When the polar o-phase of HfO2 (Pca2_1) with Sn substituting 6.25% of the cations and 3.12% of the O sites left vacant without charge compensation (stress-free, single Hf30Sn2O62 special quasirandom structure, collective polarization reversal through the Pbcm intermediate with oxygen crossing the cation planes) is calculated with r²SCAN+rVV10, the mean travel of the anions relative to the cations is 0.673 Å and the effective charge of an anion over its travel is -2.13 e.
We ran HSE06 on r²SCAN geometries on a Ga atom (neighbours O at 1.79, 1.85, 1.87 and 1.89 Å; nearest metal Zn at 3.12 Å; 4.51 Å from the defect) at an O vacancy (charge +1; the missing O was bonded to 1 In, 1 Ga and 2 Zn; nearest metals Ga at 1.9 Å, In at 2.2 Å, Zn at 2.4 Å, Zn at 2.6 Å and Ga at 3.4 Å) in InGaZnO4 quenched into the amorphous state at 270 K ps⁻¹ (remark: not checked against measurements; a learned potential made the glass; this method's Ga and In couplings were 30 to 70% too small in two measured radicals; the isotropic part lacks core polarization; this form is never the stable one in HSE06) and found that its isotropic ⁶⁹Ga hyperfine coupling is 55.6 MHz, its principal ⁶⁹Ga hyperfine value (smallest in size) is 53.0 MHz, its principal ⁶⁹Ga hyperfine value (middle in size) is 53.1 MHz and its principal ⁶⁹Ga hyperfine value (largest in size) is 60.9 MHz.
When the gas-phase silylation Ti(CH3)Cl3 + Si2H6 → Ti(SiH3)Cl3 + SiH3CH3 is calculated with transition-state theory with Eckart tunneling on PW6B95-D3(BJ)//ωB97X-D3(BJ) (remark: not checked against measurements; a lower saddle may exist), the log10 of the rate constant in cm³ molecule⁻¹ s⁻¹ (100 °C, high-pressure limit) is -33.6, the log10 of the rate constant in cm³ molecule⁻¹ s⁻¹ (200 °C, high-pressure limit) is -29.8, the log10 of the rate constant in cm³ molecule⁻¹ s⁻¹ (300 °C, high-pressure limit) is -27.2 and the log10 of the rate constant in cm³ molecule⁻¹ s⁻¹ (400 °C, high-pressure limit) is -25.4.
When the reaction Al(iPr-amd)(CH3)* → Al(CH3)* + iPr-amd* on Al-terminated θ-CuAl2(001) (iPr-amd: N,N'-diisopropylacetamidinate) is calculated with rev-vdW-DF2 (remark: the saddle has no imaginary mode on a rigid slab), the Al-N distance in the transition state (breaking bond) is 3.33 Å and the zero-point correction to the forward barrier is -0.03 eV.
When the reaction Si-H* + MoOF4 → Si-F* + MoHOF3 on Si(100)-(2×1):H with one H per dimer atom (surface cell area 1.18 nm², p = 10 Pa) is calculated with transition-state theory on r²SCAN+rVV10 (remark: not checked against measurements), the Arrhenius activation energy of desorption of the gaseous product (250 °C) is 0.40 eV, the log10 of the prefactor of desorption of the gaseous product in s⁻¹ (250 °C) is 16.9 and the log10 of the rate constant of desorption of the gaseous product in s⁻¹ (250 °C) is 13.0.
When the reaction BN(CH3)2* → N(CH3)2* + B* on Mo(111) is calculated with RPBE//rev-vdW-DF2, the activation barrier from the adsorbed reactant is 0.99 eV.
When an O atom (bonded to 2 In and 1 Zn at 1.91 to 2.09 Å) in amorphous mixed oxide of indium, gallium and zinc in the atomic proportions 5:1:6 (defect-free quenched configuration #2) is calculated with r²SCAN with semicore states (remark: such values missed their lab check; a learned potential made the glass), the quadrupole coupling C_Q of ¹⁷O is 3.66 MHz.
When the gas-phase ion-pair formation e⁻ + BMe2Br → BMe2⁺ + Br⁻ + e⁻ is calculated with CCSD(T)//ωB97X-D3(BJ) (remark: not checked against measurements), the thermochemical threshold energy at 0 K is 7.34 eV.
We ran HSE06 on r²SCAN geometries on an In atom (neighbours O at 2.13, 2.14, 2.14, 2.14, 2.21 and 2.33 Å; nearest metal Ga at 3.14 Å; 4.87 Å from the defect) at an O vacancy (charge +1; the missing O was bonded to 1 In and 2 Ga; nearest metals Ga at 1.7 Å, In at 1.9 Å, Ga at 2.3 Å, Ga at 3.2 Å and Ga at 3.4 Å) in a-In-Ga-O (cation ratio In:Ga = 1:5) (remark: a learned potential made the glass; this form is never the stable one in HSE06) and found that its net s spin on the atom (in its PAW sphere) is 0.002 electrons, its net p spin on the atom (in its PAW sphere) is 0.001 electrons and its net d spin on the atom (in its PAW sphere) is 0.001 electrons.
When the etch step (*O)Si(CH3)3 + FNO(g) → (*O)SiF(CH3)2 + CH3(NO)(g) (FNO replacing CH3) on α-cristobalite SiO2(101) surface with 2.4 trimethylsiloxy groups/nm² and 2.4 OH/nm² (1.63 nm² supercell) is calculated with r²SCAN+rVV10 (remark: this method missed its lab check on barriers; a lower path may exist), the activation barrier (from the adsorbed state) is 1.18 eV, the transition-state energy (relative to the separated reactants) is 1.05 eV and the overall barrier (largest rise from any state to a later one, desorption included) is 1.18 eV.
When a Cl atom (in Cl3Hf; bonded to Hf, and to Hf of the surface; accepting an H bond from O) of the adsorbed product of the step O-H* + HfCl4 → O-HfCl3* + HCl on hydroxylated monoclinic HfO2(001), with 7.6 bridging OH per nm² (coverage 0.95 per nm²) is calculated with r²SCAN+rVV10 (remark: the product may have lower forms), the bond length Cl-Hf is 2.42 Å, the bond length Cl-Hf (to the surface) is 2.87 Å, the hydrogen-bond length from H to its acceptor (accepted from O) is 2.38 Å and the height above the adsorbate-free surface's top heavy atom is 1.4 Å.
When the elementary step Mo(HBr)(NH)Br2* → Mo(NH)Br2* + HBr* on the Mo/N termination of β-Mo2N(001) is calculated with RPBE//rev-vdW-DF2 (remark: the saddle has no imaginary mode on a rigid slab), the activation barrier from the adsorbed reactant is 0.24 eV.
When the aqueous cleavage of the Si-Si bond of Si(OH)3-SiH3 (a cluster model of silicon) by HO2⁻ (keeping its O-O bond) (3 further explicit waters, etchant at 1 mol/L, associative path) is calculated with LC-ωPBE-D3(BJ)/SMD//B3LYP-D4 (remark: this method missed its lab check), the Gibbs energy barrier at 25 °C (largest rise from the reactants or any minimum reached first) is 62.5 kJ/mol and the log10 of the Eyring rate per bond in s⁻¹ (25 °C, 1 mol/L of etchant) is 1.8.
We ran transition-state theory on CCSD(T)//PBE0-D3(BJ) on the gas-phase reaction AlH2(SiMe3) → AlH + SiHMe3 (remark: not checked against measurements) and found that its log10 of the high-pressure rate constant in s⁻¹ (200 °C) is -5.5, its log10 of the high-pressure rate constant in s⁻¹ (300 °C) is -2.4 and its log10 of the high-pressure rate constant in s⁻¹ (400 °C) is -0.2.
When Ru ad-cluster of 6 atoms on Ir(111) (unreacted with the surface) is calculated with RPBE (remark: the same calculation in r2SCAN+rVV10 missed its lab check; the program warned about an electronic state; its magnetic state differs between methods), the energy of the heaped or upright form less the flat-lying form is 0.97 eV.
We ran LAK ΔSCF on r²SCAN geometries on a Zn atom (neighbours O at 1.95, 1.95, 1.98 and 1.99 Å; nearest metal Zn at 2.75 Å; 3.22 Å from the defect) at an O vacancy (charge +2; the missing O was bonded to 1 In, 2 Ga and 1 Zn; nearest metals In at 2.2 Å, Ga at 2.2 Å, Ga at 2.4 Å, Zn at 3.1 Å and Ga at 3.2 Å) in amorphous In-Ga-Zn oxide (In:Ga:Zn = 4:2:3) (remark: not checked against measurements; a learned potential made the glass; the structure isn't a minimum in HSE06; without the cell's charged background, about 0.2 eV higher per unit of positive charge) and found that its core-level Zn 2p binding-energy shift (relative to its element's mean in the defect-free film) is -0.23 eV.
We ran PBE0-D3(BJ)//ωB97X-D3(BJ) on the dissociative attachment process e + GeFI2 → F + GeI2⁻ in the gas phase (remark: not checked against measurements) and found that its thermochemical threshold energy at 0 K is 1.50 eV.
We ran PBE0-D3(BJ)//ωB97X-D3(BJ) on the gas-phase protolysis CoCp(CO)2 + CH3OH → Co(CH3O)(CO)2 + CpH (remark: the same calculation in ωB97M-V missed its lab check on activation energies; the saddle lies below the separated products) and found that its activation enthalpy at 298 K (from separated reactants, triplet path) is 105.0 kJ/mol.
When the gas-phase reaction BiCl3 → BiCl2 + Cl is calculated with a collision-limit estimate on CCSD(T)//PBE0-D3(BJ) (remark: not checked against measurements), the log10 of an upper bound on the high-pressure rate constant in s⁻¹ (200 °C) is -15.1, the log10 of an upper bound on the high-pressure rate constant in s⁻¹ (300 °C) is -9.5 and the log10 of an upper bound on the high-pressure rate constant in s⁻¹ (400 °C) is -5.6.
We ran r²SCAN with HSE06 band edges on interstitial P (P_i) in rutile GeO2 (with Δμ_P = 0 eV relative to the elemental phase) (remark: a lower state may be missing; an unsure finite-size correction; not checked against measurements) and found that its formation energy with Fermi level at valence band top (charge +5) is -7.46 eV, its formation energy with Fermi level at valence band top (charge +4) is -4.79 eV, its formation energy with Fermi level at valence band top (charge +3) is -3.51 eV and its formation energy with Fermi level in mid gap is 1.93 eV.
We ran PBE0-D3(BJ)//ωB97X-D3(BJ) on the gas-phase ion-pair formation e⁻ + SiEt(NMe2)3 → SiEt(NMe2)2⁺ + NMe2⁻ + e⁻ (remark: not checked against measurements) and found that its thermochemical threshold energy at 0 K is 8.69 eV.
When the gas-phase dissociation AlH2(OMe) → AlH2 + OCH3 is calculated with B2GP-PLYP-D3(BJ)//ωB97X-D3(BJ) (remark: not checked against measurements), the bond dissociation energy at 0 K is 4.96 eV.
We ran B3LYP-D4/C-PCM with no outer waters on the aqueous [Ce(C6H4O2)(H2O)7]⁺ ion (tricapped trigonal prismatic, doublet, ligand bound by 2 phenolic O; ligand, in any protonation state: catecholate) and found that its highest harmonic wavenumber is 3841 cm-1.
When MoH (P63/mmc) is calculated with rev-vdW-DF2 (remark: not checked against measurements), the harmonic enthalpy of formation at 298 K (from solid Mo and H2 gas at 1 bar) is -0.008 eV/atom.